Calculated properties

r²SCAN shifted to the HSE06 gap gives Zn2NBr in Pnma, no. 62 a direct-transition absorption onset at α = 1 × 10⁴ cm⁻¹ of 3.55 eV, a calculated absorption onset relative to the band gap of 0.14 eV, a direct-transition absorption onset at α = 10 × 10⁴ cm⁻¹ of 4.61 eV, an absorption coefficient at 589 nm from direct transitions of 0.00 per μm and a photovoltaic efficiency limit of a 0.5 μm film from direct optical transitions of 1.1 %.
r²SCAN+rVV10 shifted to the HSE06 gap gives Rb3Nd2DySe6 in C2/m, no. 12 (remark: 4f levels left out) a direct-transition absorption onset at α = 1 × 10⁴ cm⁻¹ of 3.29 eV, a calculated absorption onset relative to the band gap of 0.63 eV, a direct-transition absorption onset at α = 10 × 10⁴ cm⁻¹ of 3.40 eV, an absorption coefficient at 589 nm from direct transitions of 0.00 per μm and a photovoltaic efficiency limit of a 0.5 μm film from direct optical transitions of 1.9 %.
r²SCAN+rVV10 shifted to the HSE06 gap gives C15H13Cl2N5Zn in C2/c a direct-transition absorption onset at α = 1 × 10⁴ cm⁻¹ of 3.56 eV, a calculated absorption onset relative to the band gap of 0.03 eV, a direct-transition absorption onset at α = 10 × 10⁴ cm⁻¹ of 3.56 eV, an absorption coefficient at 589 nm from direct transitions of 0.00 per μm and a photovoltaic efficiency limit of a 0.5 μm film from direct optical transitions of 1.0 %.
r²SCAN+rVV10 shifted to the HSE06 gap gives C6H16Cl6N4O4Re in P-1, no. 2 a direct-transition absorption onset at α = 1 × 10⁴ cm⁻¹ of 3.50 eV, a calculated absorption onset relative to the band gap of 0.39 eV, a direct-transition absorption onset at α = 10 × 10⁴ cm⁻¹ of 4.18 eV, an absorption coefficient at 589 nm from direct transitions of 0.00 per μm and a photovoltaic efficiency limit of a 0.5 μm film from direct optical transitions of 0.8 %.
r²SCAN+U shifted to the HSE06 gap gives AcMo3(BO3)4 in R32 a direct-transition absorption onset at α = 1 × 10⁴ cm⁻¹ of 4.10 eV, a calculated absorption onset relative to the band gap of 0.08 eV, a direct-transition absorption onset at α = 10 × 10⁴ cm⁻¹ of 4.50 eV, an absorption coefficient at 589 nm from direct transitions of 0.00 per μm and a photovoltaic efficiency limit of a 0.5 μm film from direct optical transitions of 0.0 %.
r²SCAN shifted to the HSE06 gap predicts that BaHfV2O8 in P-3m1, no. 164 has a direct-transition absorption onset at α = 1 × 10⁴ cm⁻¹ of 4.93 eV, a calculated absorption onset relative to the band gap of 0.24 eV, a direct-transition absorption onset at α = 10 × 10⁴ cm⁻¹ of 5.03 eV, an absorption coefficient at 589 nm from direct transitions of 0.00 per μm and a photovoltaic efficiency limit of a 0.5 μm film from direct optical transitions of 0.0 %.
r²SCAN+rVV10 shifted to the HSE06 gap gives C5H7Br3N2 in P2_1/c, no. 14 a direct-transition absorption onset at α = 1 × 10⁴ cm⁻¹ of 5.15 eV, a calculated absorption onset relative to the band gap of 0.00 eV, a direct-transition absorption onset at α = 10 × 10⁴ cm⁻¹ of 5.20 eV, an absorption coefficient at 589 nm from direct transitions of 0.00 per μm and a photovoltaic efficiency limit of a 0.5 μm film from direct optical transitions of 0.0 %.
r²SCAN shifted to the HSE06 gap predicts that Ca2Ag3F7 in Cmc21 has a direct-transition absorption onset at α = 1 × 10⁴ cm⁻¹ of 3.89 eV, a calculated absorption onset relative to the band gap of 0.59 eV, a direct-transition absorption onset at α = 10 × 10⁴ cm⁻¹ of 6.33 eV, an absorption coefficient at 589 nm from direct transitions of 0.00 per μm and a photovoltaic efficiency limit of a 0.5 μm film from direct optical transitions of 0.4 %.
r²SCAN+U shifted to the HSE06 gap predicts that ZnAlMoO4 in Cmcm, no. 63 has a direct-transition absorption onset at α = 1 × 10⁴ cm⁻¹ of 3.90 eV, a calculated absorption onset relative to the band gap of 1.28 eV, a direct-transition absorption onset at α = 10 × 10⁴ cm⁻¹ of 4.61 eV, an absorption coefficient at 589 nm from direct transitions of 0.00 per μm and a photovoltaic efficiency limit of a 0.5 μm film from direct optical transitions of 0.9 %.
r²SCAN+rVV10 shifted to the HSE06 gap gives SO3 in P2_1/c, no. 14 a direct-transition absorption onset at α = 1 × 10⁴ cm⁻¹ of 8.09 eV, a calculated absorption onset relative to the band gap of 0.60 eV, a direct-transition absorption onset at α = 10 × 10⁴ cm⁻¹ of 8.50 eV, an absorption coefficient at 589 nm from direct transitions of 0.00 per μm and a photovoltaic efficiency limit of a 0.5 μm film from direct optical transitions of 0.0 %.
r²SCAN+U shifted to the HSE06 gap gives MgMnB2O5 in P-1 a direct-transition absorption onset at α = 1 × 10⁴ cm⁻¹ of 6.04 eV, a calculated absorption onset relative to the band gap of 0.94 eV, a direct-transition absorption onset at α = 10 × 10⁴ cm⁻¹ of 6.90 eV, an absorption coefficient at 589 nm from direct transitions of 0.00 per μm and a photovoltaic efficiency limit of a 0.5 μm film from direct optical transitions of 0.0 %.
r²SCAN+rVV10 shifted to the HSE06 gap predicts that HgCd3Cl8 in R-3m has a direct-transition absorption onset at α = 1 × 10⁴ cm⁻¹ of 4.35 eV, a calculated absorption onset relative to the band gap of 0.58 eV, a direct-transition absorption onset at α = 10 × 10⁴ cm⁻¹ of 5.24 eV, an absorption coefficient at 589 nm from direct transitions of 0.00 per μm and a photovoltaic efficiency limit of a 0.5 μm film from direct optical transitions of 0.0 %.
r²SCAN+rVV10 shifted to the HSE06 gap gives C4H3O2N2I in P2_1, no. 4 a direct-transition absorption onset at α = 1 × 10⁴ cm⁻¹ of 4.14 eV, a calculated absorption onset relative to the band gap of 0.07 eV, a direct-transition absorption onset at α = 10 × 10⁴ cm⁻¹ of 4.16 eV, an absorption coefficient at 589 nm from direct transitions of 0.00 per μm and a photovoltaic efficiency limit of a 0.5 μm film from direct optical transitions of 0.0 %.
r²SCAN shifted to the HSE06 gap gives SrMg(SO4)2 in R-3 a direct-transition absorption onset at α = 1 × 10⁴ cm⁻¹ of 8.98 eV, a calculated absorption onset relative to the band gap of 0.76 eV, a direct-transition absorption onset at α = 10 × 10⁴ cm⁻¹ of 9.10 eV, an absorption coefficient at 589 nm from direct transitions of 0.00 per μm and a photovoltaic efficiency limit of a 0.5 μm film from direct optical transitions of 0.0 %.
r²SCAN+rVV10 shifted to the HSE06 gap gives K3La2ScS6 in C2/m a direct-transition absorption onset at α = 1 × 10⁴ cm⁻¹ of 3.63 eV, a calculated absorption onset relative to the band gap of 0.37 eV, a direct-transition absorption onset at α = 10 × 10⁴ cm⁻¹ of 3.77 eV, an absorption coefficient at 589 nm from direct transitions of 0.00 per μm and a photovoltaic efficiency limit of a 0.5 μm film from direct optical transitions of 0.8 %.
r²SCAN shifted to the HSE06 gap gives Y3TaO7 in C2221 a direct-transition absorption onset at α = 1 × 10⁴ cm⁻¹ of 5.55 eV, a calculated absorption onset relative to the band gap of 0.37 eV, a direct-transition absorption onset at α = 10 × 10⁴ cm⁻¹ of 5.92 eV, an absorption coefficient at 589 nm from direct transitions of 0.00 per μm and a photovoltaic efficiency limit of a 0.5 μm film from direct optical transitions of 0.0 %.
r²SCAN shifted to the HSE06 gap predicts that CdZn2F6 in C2/m, no. 12 has a direct-transition absorption onset at α = 1 × 10⁴ cm⁻¹ of 6.63 eV, a calculated absorption onset relative to the band gap of 1.12 eV, a direct-transition absorption onset at α = 10 × 10⁴ cm⁻¹ of 7.34 eV, an absorption coefficient at 589 nm from direct transitions of 0.00 per μm and a photovoltaic efficiency limit of a 0.5 μm film from direct optical transitions of 0.0 %.
r²SCAN shifted to the HSE06 gap gives SrWO4 in P4/nbm, no. 125 a direct-transition absorption onset at α = 1 × 10⁴ cm⁻¹ of 5.78 eV, a calculated absorption onset relative to the band gap of 0.42 eV, a direct-transition absorption onset at α = 10 × 10⁴ cm⁻¹ of 6.12 eV, an absorption coefficient at 589 nm from direct transitions of 0.00 per μm and a photovoltaic efficiency limit of a 0.5 μm film from direct optical transitions of 0.0 %.
r²SCAN shifted to the HSE06 gap gives Rb3PbMg2F9 in P-3m1, no. 164 a direct-transition absorption onset at α = 1 × 10⁴ cm⁻¹ of 6.74 eV, a calculated absorption onset relative to the band gap of 0.06 eV, a direct-transition absorption onset at α = 10 × 10⁴ cm⁻¹ of 6.75 eV, an absorption coefficient at 589 nm from direct transitions of 0.00 per μm and a photovoltaic efficiency limit of a 0.5 μm film from direct optical transitions of 0.0 %.
r²SCAN shifted to the HSE06 gap predicts that CaLa2TiO6 in R-3, no. 148 has a direct-transition absorption onset at α = 1 × 10⁴ cm⁻¹ of 5.12 eV, a calculated absorption onset relative to the band gap of 0.15 eV, a direct-transition absorption onset at α = 10 × 10⁴ cm⁻¹ of 5.19 eV, an absorption coefficient at 589 nm from direct transitions of 0.00 per μm and a photovoltaic efficiency limit of a 0.5 μm film from direct optical transitions of 0.0 %.
r²SCAN+rVV10 shifted to the HSE06 gap predicts that ClF in P2_1/c, no. 14 has a direct-transition absorption onset at α = 1 × 10⁴ cm⁻¹ of 4.43 eV, a calculated absorption onset relative to the band gap of 0.62 eV, a direct-transition absorption onset at α = 10 × 10⁴ cm⁻¹ of 4.99 eV, an absorption coefficient at 589 nm from direct transitions of 0.00 per μm and a photovoltaic efficiency limit of a 0.5 μm film from direct optical transitions of 0.0 %.
r²SCAN shifted to the HSE06 gap gives Ca2BiAlO6 in P2_1/c, no. 14 a direct-transition absorption onset at α = 1 × 10⁴ cm⁻¹ of 3.41 eV, a calculated absorption onset relative to the band gap of 0.19 eV, a direct-transition absorption onset at α = 10 × 10⁴ cm⁻¹ of 3.64 eV, an absorption coefficient at 589 nm from direct transitions of 0.00 per μm and a photovoltaic efficiency limit of a 0.5 μm film from direct optical transitions of 1.6 %.
r²SCAN shifted to the HSE06 gap gives SiO2 in P6522 a direct-transition absorption onset at α = 1 × 10⁴ cm⁻¹ of 9.05 eV, a calculated absorption onset relative to the band gap of 1.66 eV, a direct-transition absorption onset at α = 10 × 10⁴ cm⁻¹ of 9.51 eV, an absorption coefficient at 589 nm from direct transitions of 0.00 per μm and a photovoltaic efficiency limit of a 0.5 μm film from direct optical transitions of 0.0 %.
r²SCAN+U shifted to the HSE06 gap predicts that usovite-type Ba2CaCuCr2F14 has a direct-transition absorption onset at α = 1 × 10⁴ cm⁻¹ of 4.86 eV, a calculated absorption onset relative to the band gap of 0.37 eV, a direct-transition absorption onset at α = 10 × 10⁴ cm⁻¹ of 5.05 eV, an absorption coefficient at 589 nm from direct transitions of 0.00 per μm and a photovoltaic efficiency limit of a 0.5 μm film from direct optical transitions of 0.0 %.
r²SCAN+U shifted to the HSE06 gap predicts that Na4Ni(P2O7)F2 in Imma, no. 74 has a direct-transition absorption onset at α = 1 × 10⁴ cm⁻¹ of 6.08 eV, a calculated absorption onset relative to the band gap of 0.04 eV, a direct-transition absorption onset at α = 10 × 10⁴ cm⁻¹ of 6.82 eV, an absorption coefficient at 589 nm from direct transitions of 0.00 per μm and a photovoltaic efficiency limit of a 0.5 μm film from direct optical transitions of 0.0 %.
r²SCAN shifted to the HSE06 gap gives Li2Mg3H8 in Cmce a direct-transition absorption onset at α = 1 × 10⁴ cm⁻¹ of 5.02 eV, a calculated absorption onset relative to the band gap of 0.80 eV, a direct-transition absorption onset at α = 10 × 10⁴ cm⁻¹ of 5.86 eV, an absorption coefficient at 589 nm from direct transitions of 0.00 per μm and a photovoltaic efficiency limit of a 0.5 μm film from direct optical transitions of 0.0 %.
r²SCAN+U shifted to the HSE06 gap predicts that Co3(AsO4)2 in P21/c has a direct-transition absorption onset at α = 1 × 10⁴ cm⁻¹ of 4.33 eV, a calculated absorption onset relative to the band gap of 0.74 eV, a direct-transition absorption onset at α = 10 × 10⁴ cm⁻¹ of 5.11 eV, an absorption coefficient at 589 nm from direct transitions of 0.00 per μm and a photovoltaic efficiency limit of a 0.5 μm film from direct optical transitions of 0.0 %.
r²SCAN shifted to the HSE06 gap predicts that K2Pb(SeO4)2 in R-3m has a direct-transition absorption onset at α = 1 × 10⁴ cm⁻¹ of 5.75 eV, a calculated absorption onset relative to the band gap of 0.45 eV, a direct-transition absorption onset at α = 10 × 10⁴ cm⁻¹ of 5.87 eV, an absorption coefficient at 589 nm from direct transitions of 0.00 per μm and a photovoltaic efficiency limit of a 0.5 μm film from direct optical transitions of 0.0 %.
r²SCAN shifted to the HSE06 gap gives K2SrP2O6 in C2/m, no. 12 a direct-transition absorption onset at α = 1 × 10⁴ cm⁻¹ of 6.83 eV, a calculated absorption onset relative to the band gap of 0.52 eV, a direct-transition absorption onset at α = 10 × 10⁴ cm⁻¹ of 7.40 eV, an absorption coefficient at 589 nm from direct transitions of 0.00 per μm and a photovoltaic efficiency limit of a 0.5 μm film from direct optical transitions of 0.0 %.
r²SCAN+U shifted to the HSE06 gap gives monoclinic Li3TiF6 a direct-transition absorption onset at α = 1 × 10⁴ cm⁻¹ of 7.89 eV, a calculated absorption onset relative to the band gap of 4.44 eV, a direct-transition absorption onset at α = 10 × 10⁴ cm⁻¹ of 8.11 eV, an absorption coefficient at 589 nm from direct transitions of 0.00 per μm and a photovoltaic efficiency limit of a 0.5 μm film from direct optical transitions of 0.2 %.
r²SCAN+rVV10 shifted to the HSE06 gap gives Cs2RbAcCl6 in C2/m, no. 12 a direct-transition absorption onset at α = 1 × 10⁴ cm⁻¹ of 6.59 eV, a calculated absorption onset relative to the band gap of 0.17 eV, a direct-transition absorption onset at α = 10 × 10⁴ cm⁻¹ of 7.37 eV, an absorption coefficient at 589 nm from direct transitions of 0.00 per μm and a photovoltaic efficiency limit of a 0.5 μm film from direct optical transitions of 0.0 %.
r²SCAN+rVV10 shifted to the HSE06 gap predicts that PuH2Cl in R-3m has a direct-transition absorption onset at α = 1 × 10⁴ cm⁻¹ of 3.33 eV, a calculated absorption onset relative to the band gap of 0.09 eV, a direct-transition absorption onset at α = 10 × 10⁴ cm⁻¹ of 3.38 eV, an absorption coefficient at 589 nm from direct transitions of 0.00 per μm and a photovoltaic efficiency limit of a 0.5 μm film from direct optical transitions of 2.0 %.